At the r²SCAN+rVV10 level, GaMgGeAs$_3$ (No. 9) shows a formation energy of -0.36 eV per atom.